Computed values

r2SCAN run on InGaZnO4 in the amorphous phase, In atom (neighbours O at 2.02, 2.02, 2.10 and 2.21 Å; H at 2.12 Å; nearest metal Zn at 2.93 Å; 2.12 Å from the defect) at an O vacancy holding two H (charge +1; as two H on metals; the missing O was bonded to 2 In, 1 Ga and 1 Zn; nearest metals In at 2.1 Å, Zn at 2.2 Å, Ga at 2.3 Å, In at 2.7 Å and Zn at 3.1 Å) (remark: a learned potential made the glass; the structure isn't a minimum in HSE06; this form is never the stable one in HSE06) finished: s contribution to the local spin moment in the PAW sphere = -0.005 electrons, p-projected spin density integrated over the atomic PAW sphere = -0.002 electrons, d component of the site-projected spin magnetisation (PAW sphere) = 0.006 electrons